DFT results

With PBE, we obtain for WMoB4 (P-3m1) a DOS within ~0.4 eV of E_F of 0.282 states/eV per atom. With LDA, we obtain for cubic Ta₄CP₃ (Pm3̄m, #221) a DOS within ~0.4 eV of E_F of 0.549 states/eV per atom. Calculations on trigonal Be₂YNbSi₂ (P3̄m1, #164) with PBE yield a DOS within ~0.4 eV of E_F of 0.249 states/eV per atom. With r2SCAN, we obtain for a neutral rhodium-on-cobalt antisite defect in tetragonal RhCoAl₂ (P4/mmm, #123) (cell size N_atoms = 32) a DOS within ~0.4 eV of E_F of 0.250 states/eV per atom, a spin polarization near the Fermi level of 38.62 %, a total spin moment per cell of 2.716 μ_B and a largest local spin magnetic moment μ_spin of 0.635 μ_B. With WC, we obtain for Zr5TiO6 (P-6) a DOS within ~0.4 eV of E_F of 0.131 states/eV per atom. Calculations on orthorhombic HfZrTaNb₂N₅ (Imm2, #44) with r2SCAN yield a DOS within ~0.4 eV of E_F of 0.360 states/eV per atom. With r2SCAN, we obtain for Al substituting for Si (5-fold site) in LaIrSi3 (I4mm) (3.7% Al) a DOS within ~0.4 eV of E_F of 0.299 states/eV per atom. Calculations on a neutral missing manganese atom (site 2 of 2) in rhombohedral MgMn₄O₈ (R3̄m, #166) (cell size N_atoms = 26) with PBEsol yield a DOS within ~0.4 eV of E_F of 0.374 states/eV per atom, a spin polarization near the Fermi level of 1.32 %, a total spin moment per cell of 17.99 μ_B and a largest local spin magnetic moment μ_spin of 2.211 μ_B. Calculations on C substituting for N (next to 2 Ta and 4 W) in TaWN2 (Pmm2) (4.17% C) with PBE yield a DOS within ~0.4 eV of E_F of 0.369 states/eV per atom. Calculations on trigonal HfVS₄ (P3̄m1, #164) with rev-vdW-DF2 yield a DOS within ~0.4 eV of E_F of 0.414 states/eV per atom, a spin polarization near the Fermi level of 68.12 % and a largest local spin magnetic moment μ_spin of 1.078 μ_B. With PBE+D3(BJ), we obtain for Nb substituting for W (site 2 of 4) in W2SeTe3 (Pm) (6.25% Nb) a DOS within ~0.4 eV of E_F of 0.304 states/eV per atom. Calculations on Sn substituting for In (site 6 of 6) in In6N5P (P3m1) (5.56% Sn) with r2SCAN yield a DOS within ~0.4 eV of E_F of 0.075 states/eV per atom.